Calculated properties

- 4H-carborundum (P63mc), vanadium replacing Si paired with Ge replacing Si, 4H polytype, charge 0, spin 1/2, on the hexagonal site of Si and the quasi-cubic site of Si, about Cs symmetry, nucleus: Si with 4 C at 1.86 to 1.89 Å, 3.09 Å from the atom with the most spin, mean of 2 alike: r2SCAN on HSE06 geometries (remark: the isotropic part lacks core polarization) ²⁹Si isotropic hyperfine coupling constant -30.1 MHz, ²⁹Si dipolar hyperfine coupling T (A∥ = a_iso + 2T) -1.54 MHz
- diamond cubic Si (Fd-3m), In on Si's site next to interstitial Ni, charge 0, spin 1/2, about Cs symmetry, nucleus: Si with 4 Si at 2.34 to 2.36 Å, 4.51 Å from the atom with the most spin, mean of 2 alike: DD-PBE0 on HSE06 geometries (remark: rough, as it's sensitive to the k-mesh; the isotropic part lacks core polarization) ²⁹Si isotropic hyperfine coupling constant -3.88 MHz, ²⁹Si dipolar hyperfine coupling T (A∥ = a_iso + 2T) -2.45 MHz